Simulation summary

| Compound | System | Theory | Remark | Energy change on moving the solute from a substitutional site in bulk W to the free-surface site where cleavage leaves it [eV] |
|---|---|---|---|---|
| Si at the Σ19 (116) symmetric tilt grain boundary about [11̄0] in bcc W | solute coverage of one atom per 0.62 nm² | r2SCAN meta-GGA | not checked against measurements | -2.67 |